DFT results

* rhombohedral Ca3Sb2S4Te2 in R-3m: MACE-MPA-0+D3(BJ) (machine-learned potential) bulk elastic modulus 46 GPa
* W2Ru3Al3 in Amm2: PET-OMAD-S (machine-learned potential) bulk elastic modulus 228 GPa
* tetragonal TiRhZn in P4mm: PBEsol bulk elastic modulus 159 GPa
* CuPS4 in P-1: PET-OMAD-S+D3(BJ) (machine-learned potential) bulk elastic modulus 22 GPa
* ZrTiCu4In2 in P4/mmm: HSE06 bulk elastic modulus 124 GPa
* rhombohedral Mg5SSe4 in R3m: PBEsol bulk elastic modulus 49 GPa
* BaCaMg in I4mm: PBEsol bulk elastic modulus 17 GPa
* HfAuAl in F-43m: PET-OMAD-S (machine-learned potential) bulk elastic modulus 136 GPa
* TaAgCu4 in F-43m: PET-OMAD-S (machine-learned potential) bulk elastic modulus 168 GPa
* orthorhombic TiVW2 in Cmmm: PBEsol bulk elastic modulus 232 GPa
* tetragonal AuPd2Sn in I-4m2: PBEsol bulk elastic modulus 163 GPa
* YCuTeS in Cm: PBEsol bulk elastic modulus 70 GPa
* Ba2FeO3 in Immm: HISS (remark: doubtful: it relaxed to a cell whose proportions differ from the given one's by over 8%) bulk elastic modulus 95 GPa
* monoclinic Ga2TeSe in Pm: PET-OMAD-S+D3(BJ) (machine-learned potential) bulk elastic modulus 35 GPa
* orthorhombic Pb3S2Se in Cmcm: PBEsol bulk elastic modulus 57 GPa
* tetragonal WNi2Al3 in P4/mmm: PBEsol bulk elastic modulus 187 GPa
* trigonal Ni2CuIn3 in P-3m1: HSE06 bulk elastic modulus 118 GPa
* tetragonal RuAl2 in I4/mmm: PBEsol bulk elastic modulus 179 GPa
* PtCuAl in Ama2: EAM (force field) bulk elastic modulus 132 GPa
* tetragonal Au2AgZn in P4/mmm: MACE-MPA-0 (machine-learned potential) bulk elastic modulus 104 GPa
* orthorhombic CsCu2F3 in Immm: HSE06 bulk elastic modulus 28 GPa
* TiNb3 in Fm-3m: MACE-MPA-0 (machine-learned potential) bulk elastic modulus 133 GPa
* tetragonal YTiN in P4/nmm: MACE-MPA-0 (machine-learned potential) bulk elastic modulus 137 GPa
* orthorhombic Ba2Mg2SeS3 in Pmm2: PET-MAD-S 1.6 (machine-learned potential) bulk elastic modulus 50 GPa